DFT results

Task: estimate the r2SCAN result for SnSbO4 (space group Cmmm, #65) (at a temperature of 600 K).
Answer: lattice thermal conductivity 3.9 W/(m K), isotopically pure lattice thermal conductivity 3.9 W/(m K), lattice thermal conductivity in 100 nm grains 3.3 W/(m K), lattice thermal diffusivity 1.3 mm²/s, heat capacity weighted anharmonic linewidth percent of frequency 6.2 and cubic forces at classical thermal displacements percent of harmonic 20

Task: estimate the r2SCAN result for Ca3Co(CN)3 (space group P63/m, #176) (at a temperature of 300 K).
Answer: lattice thermal conductivity (c) 4.0 W/(m K)

Task: estimate the r2SCAN result for KBeP3O9 (space group P212121, #19) (at a temperature of 300 K).
Answer: lattice thermal conductivity 1.5 W/(m K), isotopically pure lattice thermal conductivity 1.5 W/(m K), lattice thermal diffusivity 0.79 mm²/s and heat capacity weighted anharmonic linewidth percent of frequency 2.3